crystal  symmetry  case  theory  remark  result
(211)-oriented body-centered cubic V surface  -  terminated by half a layer of V, with V beneath  DFT-r2SCAN  -  outer atoms move out from slab middle (V) -0.26 Å
(001)-oriented Al2 Si2 Sr3 surface  Immm  Sr-terminated, with Si beneath  DFT-r2SCAN  -  surface energy 0.5 J/m2
Na1 P2 Rb1 Zn2  P-3m1  -  r²SCAN with HSE06 band edges  -  p type limit above valence band -0.70 eV; n type limit below conduction band -0.15 eV
MgAl1.5Rh0.5O4  Fd-3m  random alloy  DFT-r2SCAN  -  energy of formation -2.8 eV/atom
(10-11)-oriented Ir3 Sc4 Zn1 surface  R-3m  terminated by half a layer of Zn, with Sc beneath  DFT-r2SCAN  -  work function 3.4 eV
MgZnO2  I-42d  (101) surface, ending in half a plane of O over Mg, O and Zn  DFT-r2SCAN  -  filled surface states above valence top 0.40 eV; tensile surface stress averaged over directions 0.3 N/m
β-Ga2O3  -  S–Ga complex (S_O–Ga_i)  DFT-HSE06  S_O–Ga_i(+3) may not be converged  binding energy (positive if they attract) (Fermi level at mid-gap) 0.36 eV
ordered Sn0.875Ge0.125O2  Immm  vacancy on the Ge sublattice (V_Ge)  r²SCAN with HSE06 band edges  -  emission width at 300 K (electron capture at charge +1) 0.50 eV
(100)-oriented L10 MnGa surface  -  terminated by half a layer of Mn, with Ga beneath  DFT-r2SCAN  -  tensile surface stress averaged over directions 0.9 N/m
Al1 Ba2 Nb1 O6  Fm-3m  F-for-O substitution (F_O)  r²SCAN with HSE06 band edges  further charges may be stable  emission width at 300 K (hole capture at charge 0) 0.67 eV
Ba1 Ca1 P2 Zn1  Cmc21  C-for-P substitution (C_P), on the 4a site, fractional coordinates 0, 0.16, 0.55  DFT-HSE06  -  transition level above valence band (0/-1) 0.50 eV; transition level below conduction band (0/-1) 0.70 eV
LiCa7Ge3H3  Pnma  interstitial Li  r²SCAN with HSE06 band edges  -  transition level above valence band (+1/0) 1.23 eV; transition level below conduction band (+1/0) 0.01 eV
Sr2AgIrO6  P-1  (010) surface, ending in O over O and O  DFT-r2SCAN  -  moment within spheres of topmost atoms (Ir) 0.66 μB
defect chalcopyrite HgAl2Se4  I-4  vacancy on the Se sublattice (V_Se), optimal growth conditions for forming the defect  r²SCAN with HSE06 band edges  -  formation energy with Fermi level at valence band top (charge +2) -0.41 eV; formation energy with Fermi level at valence band top (charge 0) 1.69 eV; formation energy with Fermi level at valence band top (charge -1) 3.85 eV; formation energy with Fermi level at valence band top (charge -2) 6.77 eV
Dy2Co(SO4)2(TeO3)2  P-1  (010) surface, ending in O over O and OTe  r²SCAN+U  -  outer atoms move out from slab middle (O) -0.13 Å
(100)-oriented Ni2 O8 Sr1 V2 surface  I41cd  V-terminated, with O beneath, from the bulk band edges  DFT-HSE06  -  electron affinity 3.5 eV
(02-21)-oriented B6 Co12 Y1 surface  R-3m  Y-terminated, with 2 Co beneath  DFT-r2SCAN  -  work function 3.8 eV
PtAsP  P213  (110) surface, ending in As over Pt2AsP, from the bulk band edges  DFT-r2SCAN  -  electron affinity 4.4 eV
perovskite LaYO3  -  Zr-for-La substitution (Zr_La)  r²SCAN with HSE06 band edges  -  transition level above valence band (+1/0) 4.95 eV; transition level below conduction band (+1/0) 1.36 eV; transition level above valence band (0/-1) 4.96 eV; transition level below conduction band (0/-1) 1.35 eV; transition level above valence band (-1/-2) 5.11 eV; transition level below conduction band (-1/-2) 1.20 eV
Ni(BF4)F  C2/c  (100) surface, ending in F over NiBF3  r²SCAN+U  -  outer atoms move out from slab middle (F) 0.03 Å
Ca2 O8 Ti3  C2/m  H at an interstitial site (H_i), optimal growth conditions for forming the defect  r²SCAN with HSE06 band edges  further charges may be stable  formation energy with Fermi level in mid gap -0.16 eV
Ba2GdCl7  P21/c  (010) surface, ending in Ba over Cl and Cl, from the bulk band edges  r²SCAN+rVV10  -  electron affinity 2.7 eV
Bi0.75Eu0.25VO4  I41/amd  random alloy  DFT-r2SCAN  -  energy of formation -2.3 eV/atom
diamond cubic Si  -  Te–Zn complex (Te_Si–Zn_Si)  DFT-HSE06  -  binding energy (positive if they attract) (Te_Si(+2) + Zn_Si(-1) → Te_Si–Zn_Si(+1)) 1.77 eV; binding energy (positive if they attract) (Te_Si(+2) + Zn_Si(-2) → Te_Si–Zn_Si(0)) 2.36 eV